RuY₂ (space group P6̄2m) / r2SCAN / 4d-projected local density of states at the Fermi level per eV per yttrium atom 0.24 / 4d-projected local density of states at the Fermi level per eV per ruthenium atom 0.13
Zr₄Sb₃ (space group I4̄3d) / r2SCAN / V/N 23.0 Å3/atom